Task: estimate the harmonic transition-state theory on RPBE//rev-vdW-DF2 result for the bond-breaking step HCOOH* → HCO* + OH* on Ru(10-15) with a pre-adsorbed (EtCp) layer of 1.8 nm⁻² (1.69 nm² cell) (remark: any barrier to entering the layer is left out).
Answer: log10 of the reactive sticking probability at 300 °C, assuming no blocking by the layer -5.7

Task: estimate the r2SCAN ΔSCF on r2SCAN+rVV10 geometries result for a C atom (in C4H12GaN2; bonded to 3 H and N; C-N 1.44 Å; one of 2 alike) of the adsorbed product of the step O-H* + Ga(NMe2)3 → O-Ga(NMe2)2* + HNMe2 on hydroxyl-terminated wurtzite ZnO(0001) with bridging OH at a surface density of 5.6 nm⁻² (coverage 0.92 per nm²) (remark: not checked against measurements; the slab has an unscreened polarization field; the product may have lower forms).
Answer: core-level C 1s binding-energy shift (relative to C bonded to 3 H and N in gaseous Ga(NMe2)3) -2.57 eV, initial-state part of the C 1s shift (relative to C bonded to 3 H and N in gaseous Ga(NMe2)3) -1.77 eV and final-state (screening) part of the C 1s shift (relative to C bonded to 3 H and N in gaseous Ga(NMe2)3) -0.80 eV

Q: What does r2SCAN meta-GGA give for vacancy-assisted diffusion of substitutional Zn on N sites in TiTaN$_{2}$ (I4$_{1}$/amd, tetragonal) (an ordered alloy) (remark: not checked against measurements)?
A: The solute–vacancy binding energy (positive = attractive) is 0.32 eV.

Q: What does DFT (PBEsol) give for orthorhombic antipolar HfO$_{2}$ (space group No. 61, Pbca) containing scandium on 12.5% of its cation sites and charge-balancing oxygen vacancies on 3.12% of its O sites (clamped to the polar phase's (001) plane at -2% biaxial strain, in its own lowest orientation, one quasi-random Hf28Sc4O62 cell) (remark: not checked against measurements)?
A: The shortest axis of the pseudocubic unit cell is 4.927 Å, the pseudocubic lattice parameter b$_{pc}$, with a$_{pc}$ ≤ b$_{pc}$ ≤ c$_{pc}$ is 5.098 Å and the pseudocubic long-axis length is 5.223 Å.